| Compound | System | Method | Remark | Hf 4f7/2 core-level shift with respect to the substrate line [eV] |
|---|---|---|---|---|
| amorphous HfO₂ with 6.7 OH groups/nm² | surface Hf atom (bonded to 6 O, and to Cl of the adsorbate; 1.4 Å below the adsorbate-free surface's top heavy atom) beside intact adsorbed TaCl5, adsorbed at an areal density of 0.84/nm² | PBEsol ΔSCF on r2SCAN+rVV10 geometries | its lab check passed, but had no case like this; one small patch, and a learned potential made the glass; a bond of the surface opens; less sure for a transition metal in a compound | 0.66 |